Computed values

crystal & system & functional & remark & result \\
\hline
GaN:Zn,O (rock salt, Zn cation fraction 8.33%, O anion fraction 8.33%) & fully relaxed, single Ga$_{44}$Zn$_{4}$N$_{44}$O$_{4}$ SQS & HSE06 on r2SCAN+rVV10 geometries & this method missed its lab check & calculated band gap (counting any defect levels) 2.05 eV \\
Ruddlesden-Popper Sr$_{3}$Ti$_{2}$O$_{7}$ supercell (2 f.u.) containing 2 La and 2 Na on the Sr sublattice & lowest arrangement found, stress-free, space group Cc & DD-PBE0 on r2SCAN+rVV10 geometries & not checked against measurements & calculated band gap 4.08 eV \\
tetragonal (P42/nmc) Hf0.5Zr0.5O2 with Al on 12.5% of the cation sites and compensating vacancies on 3.12% of the O sites & stress-free, one quasi-random Hf14Zr14Al4O62 cell & HSE06 on r2SCAN+rVV10 geometries & not checked against measurements; the tetragonal cell is distorted, and is tetragonal only on average & calculated band gap (counting any defect levels) 5.46 eV \\
tetragonal P42/nmc ZrO$_{2}$ with La substituting 3.12% of the cation sites and Cl substituting 1.56% of the anion sites & fully relaxed, single Zr$_{31}$LaO$_{63}$Cl SQS & HSE06 & not checked against measurements; the tetragonal cell is distorted, and is tetragonal only on average & calculated band gap (counting any defect levels) 5.72 eV \\
Yb-substituted wurtzite AlN (33.3% cation-site substitution) & fully relaxed, single Al$_{32}$Yb$_{16}$N$_{48}$ SQS & r2SCAN+rVV10 & the same calculation in HSE06 missed its lab check; 4f levels left out & calculated band gap (counting any defect levels) 3.47 eV \\
TiO$_{2}$ in its anatase form & (112) epitaxial film at a biaxial misfit strain of +3%, C2/c phase & G0W0@PBEsol on r2SCAN+rVV10 geometries & not checked against measurements & calculated band gap 3.82 eV \\
Al$_{0.67}$Sc$_{0.33}$N in the flat-layer P6_3/mmc-type hexagonal structure (planarity imposed), 12.5% of cation sites occupied by Gd & fully relaxed, single Al$_{26}$Sc$_{16}$Gd$_{6}$N$_{48}$ SQS & LDA & the same calculation in HSE06 missed its lab check; 4f levels left out & calculated band gap (counting any defect levels) 0.92 eV \\
Sb:Hf$_{0.5}$Zr$_{0.5}$O$_{2}$ in the antipolar Pbca phase, 6.25 cation% Sb, with compensating V_O on 1.56% of O sites & fully relaxed, single Hf$_{15}$Zr$_{15}$Sb$_{2}$O$_{63}$ SQS & r2SCAN+rVV10 & not checked against measurements & calculated band gap (counting any defect levels) 2.45 eV \\
polar orthorhombic (Pca21) HfO2 with Sc on 6.25% of the cation sites, compensating vacancies on 1.56% of the O sites and uncompensated vacancies on 3.12% of the O sites & stress-free, one quasi-random Hf30Sc2O61 cell, uniform polarization reversal with oxygen crossing the cation planes, through Pbcm & HSE06 on r2SCAN+rVV10 geometries & - & calculated band gap (at the transition state) 1.88 eV \\
w-ZnO with 2.08% Ti and 2.08% compensating vacancies on the cation sublattice & fully relaxed, single Zn$_{46}$TiO$_{48}$ SQS & HSE06 & this method missed its lab check & calculated band gap (counting any defect levels) 2.45 eV \\
Zn-W co-doped wurtzite AlN with 12.5% Zn and 4.17% W on the cation sites & fully relaxed, single Al$_{40}$Zn$_{6}$W$_{2}$N$_{48}$ SQS & r²SCAN & the same calculation in HSE06 missed its lab check & calculated band gap (counting any defect levels) 1.15 eV \\
non-polar orthorhombic (Pbcn) HfO2 with Bi on 6.25% of the cation sites and compensating vacancies on 1.56% of the O sites & stress-free, one quasi-random Hf30Bi2O63 cell & r²SCAN & not checked against measurements & calculated band gap (counting any defect levels) 3.35 eV \\
polar orthorhombic (Pca21) ZrO2 with Ge on 6.25% of the cation sites & (001) film at +1% biaxial strain, one quasi-random Zr30Ge2O64 cell & HSE06 on r2SCAN+rVV10 geometries & not checked against measurements & calculated band gap (counting any defect levels) 5.47 eV \\
single NbOCl$_{2}$ sheet adopting the NbOI$_{2}$ crystal structure & +1% in-plane biaxial strain, relaxed starting from a polar phase & HSE06 on r2SCAN+rVV10 geometries & not checked against measurements & calculated band gap 1.92 eV \\
wurtzite AlN with Mg on 8.33% of the cation sites and Hf on 8.33% of the cation sites & (0001) film at -2% biaxial strain, one quasi-random Al40Mg4Hf4N48 cell & PBEsol & the same calculation in HSE06 missed its lab check & calculated band gap (counting any defect levels) 2.75 eV \\
polar o-Hf$_{0.5}$Zr$_{0.5}$O$_{2}$ with 6.25% of the cations replaced by Er and 1.56% of the O sites left vacant as compensation & (001) film, -2% epitaxial strain, one Hf$_{15}$Zr$_{15}$Er$_{2}$O$_{63}$ SQS supercell & HSE06 on r2SCAN+rVV10 geometries & not checked against measurements; 4f levels left out & calculated band gap (counting any defect levels) 4.90 eV \\